Calculated properties

optB86b-vdW run on HfZrSi2O8 [I-4m2], +3% uniaxial strain along [001], other dimensions held finished: theoretical band-gap energy = 4.51 eV
WC run on Fe2SnSi [P-6m2] finished: theoretical band-gap energy = 0.00 eV